First-principles data

[r2SCAN] Lu4LiGe4 [Pnma]: net spin moment = 0.00 μ_B/atom
[HSE06+D3] Mo2TeSe3 [P3m1]: V/N = 19.8 Å3/atom